Calculated properties

1. RuCo2Ni2(100) in C2/m, monoclinic, d_slab = 10.8 Å: HSE06 (remark: doubtful: the cells may be in different spin or electronic states, so their differences needn't come from the stated change) net spin moment 1.54 μB per atom
2. HgZn3S4(11-20) in P3m1, trigonal, d_slab = 7.7 Å: r²SCAN+rVV10 ionization potential (IP) 6.29 eV
3. SrMg2O3(100) in Immm, orthorhombic, d_slab = 10.0 Å: r2SCAN calculated smallest direct gap 2.983 eV
4. GaAlSb2 in Pmm2, orthorhombic, neutral vacancy on the Al sublattice (site 1 of 3), pure-element reservoirs, 24-atom supercell: HSE06 (remark: doubtful: it includes the strain energy of another functional's geometry) defect formation energy 3.17 eV
5. CdHgS2(010) in Pmc21, orthorhombic, d_slab = 21.5 Å: r²SCAN+rVV10 surface energy σ 0.35 J/m^2
6. CaNiGa2 in Cmcm, (110) surface, 3.7 Å film: SG4 workfunction 3.18 eV
7. Ga2Al5As7 in R3m, rhombohedral, neutral vacancy on the As sublattice (site 2 of 7), pure-element reservoirs, 42-atom supercell: PBEsol defect formation energy 3.19 eV
8. ZrSn3S7Se in Pm, sheet, 2 layers: LDA energy of cleavage 0.23 J/m^2
9. Fe6PdNi5 in Cmmm, orthorhombic, neutral vacancy on the Fe sublattice (next to 4 Fe, 6 Ni and 2 Pd), supercell size: 36 atoms: r²SCAN+rVV10 (remark: doubtful) net μ_spin per cell 61.04 Bohr magnetons
10. CaLa3Te4 in Cmmm, orthorhombic, neutral vacancy on the Te sublattice (next to 1 Ca and 5 La), pure-element reservoirs, 32-atom supercell: r2SCAN defect formation energy 4.43 eV
11. Hg3STe2 in C2, monoclinic: HSE06 calculated widest DOS gap near the Fermi level E_F 1.444 eV, calculated electronic gap between occupied and empty levels 1.444 eV
12. Ag8Cu in R-3, (0001) surface, 20.8 Å film: PBEsol workfunction 4.53 eV
13. lanthanum aluminum oxide in Imma, orthorhombic: PBE0 calculated widest DOS gap near the Fermi level E_F 5.967 eV, calculated electronic gap between occupied and empty levels 5.967 eV [measured: LaAlO3 (perovskite, R-3c): band gap = 5.6 eV]
14. NaPoSe2 in I41/amd, tetragonal: r2SCAN formation enthalpy -0.61 eV per atom
15. vanadyl molybdate in P4/n, tetragonal, Mg substituting for Mo, sublattice concentration 1/4: HSE06 net μ_spin per cell 0.000 Bohr magnetons, maximum local spin moment 0.000 Bohr magnetons
16. MgNi3(0001) in P63/mmc, hexagonal, d_slab = 6.2 Å: HSE06 density of states within about 0.2 eV of the Fermi energy 0.304 states/eV per atom, spin polarization ratio near the Fermi energy -0.23 %, maximum local spin moment 0.978 Bohr magnetons